DFT results

1. Zn2ScAl3O8 (space group R-3m): r2SCAN ΔHf -2.93 eV atom⁻¹
2. YAsO3 (space group R3m): TM ΔHf -2.47 eV atom⁻¹
3. Ca2Nb2O7 (space group Cmc21): BLYP theoretical minimum direct band gap 3.203 eV
4. cesium lead bromide (space group R-3c), +3% isotropic strain within the (0001) plane: TASK theoretical energy band gap 3.37 eV
5. NiInCu2 (space group I-4m2): PBEsol ⟨ρλ⟩ (orientational average) 7.415 10⁻¹⁶ Ω m², basal-plane ρλ 7.713 10⁻¹⁶ Ω m², ρ0λ along c 6.882 10⁻¹⁶ Ω m², ν_VRH 0.373, longitudinal sound speed in the polycrystalline material 4.643 km/s, vt (polycrystal) 2.086 km/s
6. SrZrP2O8 (space group C2/m): SOGGA (remark: doubtful: it includes the strain energy of another functional's geometry) ΔHf -2.87 eV atom⁻¹
7. Sr3AsBr3 (space group Pm-3m): DD-r2SCANH theoretical minimum direct band gap 3.109 eV
8. Ge2PtSe6 (space group C2/m): r2SCAN+rVV10 V/N 22.7 Å³/atom
9. BaSc2Y (space group P4/mmm): LDA (remark: doubtful: it includes the strain energy of another functional's geometry) ΔHf 0.30 eV atom⁻¹
10. Bi2O2Te (space group I4/mmm): PBEsol (remark: without LO-TO splitting) highest-frequency Γ mode without LO–TO splitting 394 cm-1
11. Ca6SnO8 (space group Fm-3m), pressurized to 3 GPa: rigid-ion Morse (force field) V/N 14.0 Å³/atom
12. Cd2STe (space group Pmn21), pressurized to 1.5 GPa: Stillinger-Weber (force field) (remark: without LO-TO splitting) highest-frequency Γ mode without LO–TO splitting 367 cm-1
13. Pd6Ge2Si (space group P-62m): PBEsol theoretical energy band gap 0.00 eV
14. ZnTeO4 (space group P2/c), +2.4% isotropic strain within the (010) plane: MACE-MPA-0 (machine-learned potential) (remark: without LO-TO splitting) highest-frequency Γ mode without LO–TO splitting 671 cm-1
15. Cd2SiGeP2Bi2 (space group C2): AM05 ΔHf 0.10 eV atom⁻¹
16. RaPdI6 (space group R-3m): PBEsol incompressibility 20 GPa